| crystal | symmetry | case | method | energy of cleavage [J m⁻²] |
|---|---|---|---|---|
| ordered Hf0.5Zr0.5S2 | C2/m | 2D form, 1L | PET-OMat-S+D3(BJ) (machine-learned potential) | 0.41 |
| Si3C5 | Cm | 2D form, 1L | LDA | 0.25 |
| BiSbSTe2 | R3m | 2D form, 1L | PBE+D3(BJ) | 0.44 |
| gallium(II) sulfide (GaS) | R3m | 2D form, 4L | PBE+D3(BJ) | 0.31 |